First-principles data

Calculations on C8 Rb1 (P6/mmm) (ε_biax = +2% in the (0001) plane, all other strains zero) with PET-MAD-S 1.6 (machine-learned potential) yield a strain energy of 17.31 meV per atom and a direction-averaged in-plane stress σip (positive for tension) of 10.00 GPa.
Calculations on rock salt ZnO with DFT (PBE) yield a mass per unit volume of 6.620 g/cm3, a nearest-neighbor distance averaged over all atoms of 2.169 angstrom, a lattice parameter a of 4.338 angstrom and a shortest interatomic distance involving Zn of 2.169 angstrom. Experimentally, it has a density of 6.91 g/cm³ (rock salt) and a = 4.275 Å (rocksalt, powder, 298 K, quenched to 1 bar, X-ray diffraction).
Calculations on Nb3 O8 Ta1 (C222) (P = 8 GPa) with r2SCAN meta-GGA yield a V/N of 11.4 Å^3/atom.
With HSE06 hybrid DFT, we obtain for C7 Hf1 Si6 (R3m) a calculated Eg of 1.67 eV.